Computed values

Task: estimate the GGA-PBE result for tetragonal Pb2SnTiO6 [P4mm] (remark: doubtful: it includes the strain energy of another functional's geometry).
Answer: formation energy -1.8 eV/atom

Q: What does DFT-LDA give for a sheet of AlCl3 (+2% biaxial strain in its plane)?
A: The lowest optical phonon at the zone centre (negative if imaginary) is 107.4 cm⁻¹.

Task: estimate the r²SCAN result for orthorhombic ordered Ta0.25Nb0.75N [Pmm2] (remark: doubtful: it includes the strain energy of another functional's geometry).
Answer: formation energy -1.3 eV/atom

Q: What does GGA-PBEsol give for CuPt-ordered In0.5Ga0.5Sb (-1% uniaxial strain along [11-20])?
A: The lattice constant a is 4.468 Å, the lattice constant c is 21.97 Å, the density is 5.654 g/cm³, the mean distance to the nearest neighbour is 2.689 Å, the shortest distance from In to its first shell of neighbours is 2.772 Å and the longest distance from In to its first shell of neighbours is 2.817 Å.

Task: estimate the MACE-MPA-0 (machine-learned potential) result for tetragonal TiSi3C4 [P-4m2] (+2.4% uniaxial strain along [001]).
Answer: volume 11 Å³/atom

Task: estimate the MACE-MPA-0 (machine-learned potential) result for orthorhombic Zr2MoN3 [Immm].
Answer: bulk modulus 248 GPa

Task: estimate the r²SCAN result for rhombohedral CdZnSeTe [R3m] (remark: without LO-TO splitting).
Answer: highest zone-center phonon frequency 204 cm-1

Task: estimate the PET-MAD-S 1.6+D3(BJ) (machine-learned potential) result for monoclinic SnPI [Cm].
Answer: formation energy -0.1 eV/atom

Task: estimate the AM05 result for LuBa2Cu3O6 [P4/mmm] (remark: doubtful: the average over energy may be far from the value at the Fermi level itself, and can even change the other way).
Answer: density of states within about 0.4 eV of the Fermi level 0.400 states/eV per atom

Q: What does GGA-PBE give for monoclinic In2GaAlO6 [Cm] (-0.8% uniaxial strain along [010])?
A: The volume is 12 Å³/atom.

Task: estimate the EAM (force field) result for CoNiCu [P3m1].
Answer: elastic constant C44 60.00 GPa

Q: What does r²SCAN give for cubic Cs3HoBr6 [Fm-3m]?
A: The largest spin moment on one atom is 3.860 μB.

Q: What does GGA-PBE give for orthorhombic Pt3Zn5 [Pmm2] (+0.75% biaxial strain in the (001) plane)?
A: The longest distance from Zn to its first shell of neighbours is 2.898 Å and the strain normal to the (001) plane is -0.716 %.

Q: What does PET-OMat-S (machine-learned potential) give for Zr4Bi5P3 [Pm]?
A: The bulk modulus is 64 GPa.

Q: What does DFT-LDA give for CdI2-type zirconium(IV) telluride?
A: The bulk modulus is 35 GPa.

Q: What does GGA-PBE give for Li2CuSb [Fm-3m]?
A: The density of states within about 0.2 eV of the Fermi level is 0.334 states/eV per atom and the mean Fermi velocity is 6.239 10⁵ m/s.